DFT results

When 3R-niobium disulfide (scheme: MBD-FI, parts: layers) is calculated with HSE06+MBD-FI (on r2SCAN+rVV10's structures), the interlayer binding energy (HSE06+MBD-FI) is 21.7 meV/Å².
We ran HSE06 on Li<sub>2</sub>BaMg(PO<sub>4</sub>)<sub>2</sub> [P-3] and found that its volume is 11.2 Å³/atom.